First-principles data

Calculations on SrBa₂I₆ (space group P6̄2m, #189) with r2SCAN+D3(BJ) yield a reciprocal of the direction-averaged inverse hole effective mass of 0.955 m_e.
Calculations on ordered Mo₀.₅W₀.₅N₂ (space group P6̄m2, #187) ((112̄0) in-plane biaxial strain of +1%) with HSE06 hybrid DFT yield a mean atomic volume of 9.5 Å³/atom.
Calculations on Zn₂Mn₂HgSTe₄ (space group P1, #1) with HLE16 yield an effective mass of electrons of 0.17 m_e.
Calculations on InB₂N₃ (space group P6̄m2, #187) with rVV10 yield a density of states within about 0.4 eV of the Fermi energy of 0.315 states/eV per atom.
With GGA-PBEsol, we obtain for D019 GaFe₃ ((0001) in-plane biaxial strain of -1.5%) a net spin moment of 1.56 μB/atom.
With PET-OMat-S (machine-learned potential), we obtain for Mg2Hg2S3Se (space group R3m) an elastic tensor component C44 of 14.57 GPa, a Voigt-Reuss-Hill Poisson ratio ν_VRH of 0.349, a vL (polycrystal) of 3.773 km/s, an aggregate shear-wave velocity VS of 1.819 km/s and a Debye characteristic temperature from elastic data of 205.9 K.
With HSE06 hybrid DFT, we obtain for MoFeY₂CSi₂ (space group Cm, #8) a computed Eg of 0.00 eV.
Calculations on Ge₃SSe₅ (space group P31m, #157) (using the Pt₃SSe₅ cell parameters) with rev-vdW-DF2 yield a bulk modulus B of 78 GPa.